Simulation summary

Compound; Symmetry; Case; Theory; Computed band gap [eV]
Na2Ga2Se3Te; C2; -; HSE06 hybrid DFT; 2.68
Zr2S; P6_3/mmc; uniaxially strained by +1.5% along [0001], zero transverse strain; OFR2; 0.00